DFT results

Formula	Symmetry	Case	Theory	Remark	Lattice thermal conductivity along b at 600 K by the Boltzmann equation in r2SCAN, with one element's mass changed [W/(m K)]	Lattice thermal conductivity along c at 600 K by the Boltzmann equation in r2SCAN, with one element's mass changed [W/(m K)]
La2SiP	Cmcm	temperature: 600, mass of: La, mass: 30.0	Boltzmann equation in r²SCAN, with La's mass set to 30	without scattering by electrons; metallic, and in good metals electrons carry most of the heat; the lattice part leaves out scattering by electrons, so may be too high	2.89	10.39